Simulation summary

Task: estimate the LDA result for Mg2PtSr (001) (Cmcm) (16.2 Å slab).
Answer: work function 3.33 eV

Q: What does HSE06 give for a neutral manganese-site vacancy in a sheet of MnTaTe2 (32-atom supercell) (remark: doubtful)?
A: The work function is 4.31 eV.

Q: What does r2SCAN give for CoGeNb (001) (Pnma) (10.6 Å slab)?
A: The work function is 4.01 eV.

Task: estimate the LDA result for Mo2NiRh (110) (Pmmm) (11.0 Å slab).
Answer: work function 5.25 eV

Q: What does rMS-RPBEl give for GePdTi (11-20) (P-6m2) (10.6 Å slab)?
A: The work function is 4.20 eV.

Task: estimate the r2SCAN result for Rh2SrZn (11-20) (R-3m) (10.9 Å slab).
Answer: work function 3.73 eV

Task: estimate the HISS result for the (10-10) surface of Y3IrPd2Al3 (P-62m) (6.0 Å film).
Answer: work function 2.87 eV

Task: estimate the r2SCAN+D3(BJ)-ATM+SOC result for BaGa2Ir (10-10) (P6_3/mmc) (7.4 Å slab).
Answer: work function 3.41 eV

Q: What does LDA give for AsCa (10-10) (P-62m) (11.3 Å slab)?
A: The work function is 3.04 eV.

Task: estimate the HSE06+D3(BJ) result for a free-standing 2D crystal of S10TaZr4 (C2/m) (layer count 1).
Answer: work function 5.28 eV

Q: What does HSE06 give for the (111) surface of Nb (Fd-3m) (6.6 Å film)?
A: The work function is 4.40 eV.
As measured, Nb (Im-3m) has a work function of 4.37 eV (single crystal, (111) face, recommended from several methods).

Q: What does HSE12 give for AuFe2Pd8 (100) (C2/m) (13.2 Å slab)?
A: The work function is 4.40 eV.

Q: What does HSE06 give for Co2PdTi2 (100) (P4/mbm) (13.5 Å slab)?
A: The work function is 3.89 eV.

Q: What does r2SCAN give for FeGeRh2 (100) (I4/mmm) (5.9 Å slab)?
A: The work function is 4.53 eV.

Task: estimate the r2SCAN+SOC result for BaCuSi (100) (P4/nmm) (10.4 Å slab).
Answer: work function 2.71 eV

Q: What does PBEsol give for the (001) surface of MnPd10 (C2/m) (17.7 Å film)?
A: The work function is 4.85 eV.

Task: estimate the PBEsol result for Al2MoRh3 (110) (P4/mmm) (6.1 Å slab).
Answer: work function 4.77 eV

Task: estimate the HSE06 result for Ca2PdPt (110) (Fm-3m) (9.7 Å slab).
Answer: work function 3.01 eV

Q: What does r2SCAN give for BiSTe (010) (C2/m) (8.5 Å slab) (remark: doubtful)?
A: The work function is 4.55 eV.

Task: estimate the r2SCAN result for Al2Au8Zn (100) (P-1) (9.0 Å slab) (remark: doubtful: the cells may differ in a second way, such as a distortion that only some of them made, so their differences needn't come from the stated change).
Answer: work function 4.64 eV

Task: estimate the SOGGA result for LaNiSiSn (001) (Cmcm) (4.3 Å slab).
Answer: work function 4.01 eV

Task: estimate the LDA result for GeMgMn (100) (P4/nmm) (7.7 Å slab).
Answer: work function 4.24 eV

Q: What does SG4 give for the (100) surface of Ba2TaAs3 (Cmcm) (6.4 Å film)?
A: The work function is 2.06 eV.

Q: What does HSE12s give for Cu2NbZr3 (110) (P4/mmm) (9.3 Å slab)?
A: The work function is 3.83 eV.

Q: What does LDA give for BiInRh (110) (F-43m) (16.0 Å slab)?
A: The work function is 4.37 eV.

Q: What does PBEsol give for Mg5Ni (110) (P4/mmm) (8.8 Å slab)?
A: The work function is 3.74 eV.

Task: estimate the BEEF-vdW result for Cd2Th (11-20) (P6/mmm) (12.5 Å slab).
Answer: work function 4.07 eV

Task: estimate the LDA result for TiV5 (100) (Cmmm) (4.3 Å slab).
Answer: work function 4.52 eV

Task: estimate the r2SCAN result for AsSb5Y6 (010) (C2/m) (12.8 Å slab).
Answer: work function 4.08 eV

Task: estimate the PBEsol result for BaGa2Pd2Y (11-20) (P-3m1) (6.8 Å slab).
Answer: work function 3.31 eV

Q: What does HSE06 give for a substitutional indium impurity at the mercury site in a sheet of BrF6HgP (with 25% indium) (remark: doubtful)?
A: The work function is 7.57 eV.

Task: estimate the LDA result for AgAl3Y4 (110) (P4/mmm) (12.6 Å slab).
Answer: work function 3.20 eV